An O atom (bonded to 1 In and 3 Zn; 3.60 Å from the defect) at an O vacancy (charge 0; the missing O was bonded to 1 In, 1 Ga and 2 Zn; nearest metals In at 1.9 Å, Zn at 2.0 Å, Zn at 2.2 Å, Ga at 2.3 Å and Zn at 3.6 Å) in amorphous InGaZnO4 of low density (5.53 g/cm³) was studied in r2SCAN meta-GGA (remark: not checked against measurements; a learned potential made the glass; with the core hole its sign may differ), where its initial-state O 1s binding energy relative to the average for oxygen in the defect-free film equals 0.35 eV and its initial-state ΔBE(O 1s) vs. the same atom without the defect equals -0.01 eV.
An O atom (bonded to 2 In and 1 Ga; 3.60 Å from the defect) at interstitial H (charge +1; as a hydroxyl; nearest metals Zn at 2.4 Å, In at 2.6 Å, Ga at 2.6 Å, In at 2.7 Å and In at 2.8 Å) in amorphous multicomponent oxide with In, Ga and Zn cations in a mole ratio of 10:1:1 was studied in r2SCAN meta-GGA (remark: not checked against measurements; a learned potential made the glass; without the cell's charged background, about 0.2 eV higher per unit of positive charge; with the core hole its sign may differ), where its initial-state O 1s binding energy relative to the average for oxygen in the defect-free film equals 0.18 eV and its initial-state ΔBE(O 1s) vs. the same atom without the defect equals 0.01 eV.
Within r2SCAN meta-GGA, an O atom (bonded to 2 In and 1 Ga; 3.29 Å from the defect) at interstitial H (charge +1; as a hydroxyl; nearest metals In at 2.6 Å, Ga at 2.8 Å, In at 2.8 Å, Ga at 3.0 Å and Ga at 3.0 Å) in amorphous In-Ga oxide (In:Ga = 1:1) (remark: not checked against measurements; a learned potential made the glass; without the cell's charged background, about 0.2 eV higher per unit of positive charge; with the core hole its sign may differ) is found to have an initial-state O 1s binding energy relative to the average for oxygen in the defect-free film of -0.01 eV and an initial-state ΔBE(O 1s) vs. the same atom without the defect of 0.02 eV.
An O atom (bonded to 1 In, 1 Ga and 1 Zn; 3.28 Å from the defect) at an O vacancy holding two H (charge +2; as one H on metal and a hydroxyl; the missing O was bonded to 3 In and 1 Zn; nearest metals Zn at 1.8 Å, In at 2.1 Å, In at 2.4 Å, In at 2.4 Å and Ga at 3.8 Å) in amorphous multicomponent oxide with In, Ga and Zn cations in a mole ratio of 2:1:1 was studied in r2SCAN meta-GGA (remark: not checked against measurements; a learned potential made the glass; without the cell's charged background, about 0.2 eV higher per unit of positive charge; with the core hole its sign may differ), where its initial-state O 1s binding energy relative to the average for oxygen in the defect-free film equals -0.21 eV and its initial-state ΔBE(O 1s) vs. the same atom without the defect equals 0.17 eV.